First-principles data

Compound; Symmetry; System; Method; Remark; Result
D03 trimanganese silicide; -; Si 2p photoelectron line, reference: silicon, in space group 227; r2SCAN meta-GGA; -; "BE relative to EF 99.20 eV; core-level ΔEb 0.41 eV; initial-state shift 0.49 eV; screening contribution to ΔEB -0.08 eV"
cubic Fe₁₁Si₅; Pm3̄m; Si 2p photoelectron line, reference: silicon, in space group 227; r2SCAN meta-GGA; -; "BE relative to EF 99.37 eV; core-level ΔEb 0.58 eV; initial-state shift 0.64 eV; screening contribution to ΔEB -0.07 eV"
trigonal Sr₂Pd₁₂P₇; P3̄; Pd 3d photoelectron line, reference: palladium, in space group 225; r2SCAN meta-GGA; -; "BE relative to EF 336.56 eV; core-level ΔEb 1.48 eV; initial-state shift 0.98 eV; screening contribution to ΔEB 0.50 eV"
orthorhombic Li₂HgPb₅; Cmcm; Hg 4f photoelectron line, reference: mercury, in space group 166; r2SCAN meta-GGA; -; "BE relative to EF 100.21 eV; core-level ΔEb 0.31 eV; initial-state shift 0.43 eV; screening contribution to ΔEB -0.12 eV"
orthorhombic Sr₄V₃O₁₀; Immm; V 2p3/2 photoelectron line; r2SCAN+U; -; BE relative to EF 515.36 eV
tetragonal Mo₅Ge₃; I4/mcm; Ge 3d photoelectron line, reference: germanium, in space group 227; r2SCAN meta-GGA; -; "BE relative to EF 29.07 eV; core-level ΔEb -0.29 eV; initial-state shift -0.02 eV; screening contribution to ΔEB -0.27 eV"
tetragonal Ru₂Al₃; I4/mmm; Al 2p photoelectron line, reference: aluminium, in space group 225; r2SCAN meta-GGA; -; "BE relative to EF 71.97 eV; core-level ΔEb -0.73 eV; initial-state shift -1.17 eV; screening contribution to ΔEB 0.43 eV"
cubic NiCu₃; Pm3̄m; Cu 2p photoelectron line, reference: copper, in space group 225; r2SCAN meta-GGA; -; "BE relative to EF 932.50 eV; core-level ΔEb -0.20 eV; initial-state shift -0.15 eV; screening contribution to ΔEB -0.05 eV"
hexagonal SrIn₃; P6₃/mmc; In 3d photoelectron line, reference: indium, in space group 139; r2SCAN meta-GGA; -; "BE relative to EF 443.57 eV; core-level ΔEb -0.33 eV; initial-state shift -0.23 eV; screening contribution to ΔEB -0.09 eV"
cubic Ta₃Al₂C; P4₁32; C 1s photoelectron line, reference: graphite, in space group 194; r2SCAN meta-GGA; -; "BE relative to EF 282.50 eV; core-level ΔEb -1.90 eV; initial-state shift -0.70 eV; screening contribution to ΔEB -1.19 eV"
orthorhombic iron tetraboride; -; Fe 2p photoelectron line, reference: LaFePO, in space group 129; r2SCAN meta-GGA; -; "BE relative to EF 708.04 eV; core-level ΔEb 1.24 eV; initial-state shift 1.21 eV; screening contribution to ΔEB 0.03 eV"
cubic Ta₄CN₃; Pm3̄m; Ta 4f photoelectron line, reference: tantalum, in space group 229; r2SCAN meta-GGA; -; "BE relative to EF 23.89 eV; core-level ΔEb 2.29 eV; initial-state shift 2.37 eV; screening contribution to ΔEB -0.08 eV"
BaNi2P2; I4/mmm; Ni 2p3/2 core level; HSE06 hybrid DFT; -; BE relative to EF 850.69 eV
orthorhombic Sr₂PtGe₃; Fmmm; Ge 3d photoelectron line, reference: germanium, in space group 227; r2SCAN meta-GGA; -; "BE relative to EF 28.53 eV; core-level ΔEb -0.83 eV; initial-state shift -0.46 eV; screening contribution to ΔEB -0.37 eV"
Pd8Cu2Ag; C2/m; Pd 3d core level, reference: palladium, in space group 225; r2SCAN meta-GGA; -; "BE relative to EF 335.17 eV; core-level ΔEb 0.09 eV; initial-state shift -0.15 eV; screening contribution to ΔEB 0.24 eV"
phi-AgIn₂; I4/mcm; In 3d5/2 photoelectron line; HSE06 hybrid DFT; -; BE relative to EF 441.39 eV
hexagonal NbReSi; P6̄2m; Re 4f photoelectron line, reference: rhenium, in space group 194; r2SCAN meta-GGA; -; "BE relative to EF 40.99 eV; core-level ΔEb 0.53 eV; initial-state shift 0.55 eV; screening contribution to ΔEB -0.01 eV"
orthorhombic copper germanium selenide; -; Cu 2p3/2 photoelectron line; HSE06 hybrid DFT; -; BE relative to EF 930.13 eV
MnFe2PtN; P4/mmm; Pt 4f core level, reference: platinum, in space group 225; r2SCAN meta-GGA; -; "BE relative to EF 71.49 eV; core-level ΔEb 0.42 eV; initial-state shift -0.14 eV; screening contribution to ΔEB 0.55 eV"
hexagonal ditungsten nitride; P6₃/mmc; W 4f photoelectron line, reference: tungsten, in space group 229; r2SCAN meta-GGA; -; "BE relative to EF 31.44 eV; core-level ΔEb 0.04 eV; initial-state shift 0.18 eV; screening contribution to ΔEB -0.14 eV"
antiperovskite Sr₃SnO; -; Sn 3d5/2 photoelectron line; HSE06 hybrid DFT; The crystal has few states at the Fermi level, so the lifted electron may raise that level in the supercell, and the energy with it. In r2SCAN such crystals' lines lay up to 0.8 eV above those with the electron taken out; BE relative to EF 481.86 eV
orthorhombic Pd₃B; Pnma; Pd 3d photoelectron line, reference: palladium, in space group 225; r2SCAN meta-GGA; -; "BE relative to EF 336.13 eV; core-level ΔEb 1.05 eV; initial-state shift 0.51 eV; screening contribution to ΔEB 0.53 eV"
tetragonal Sr₂Nb₅O₉; P4/mmm; Nb 3d photoelectron line, reference: niobium, in space group 229; r2SCAN meta-GGA; -; "BE relative to EF 204.37 eV; core-level ΔEb 2.07 eV; initial-state shift 2.08 eV; screening contribution to ΔEB -0.01 eV"
orthorhombic dimolybdenum carbide; Pbcn; C 1s photoelectron line, reference: graphite, in space group 194; r2SCAN meta-GGA; -; "BE relative to EF 283.26 eV; core-level ΔEb -1.14 eV; initial-state shift 0.02 eV; screening contribution to ΔEB -1.16 eV"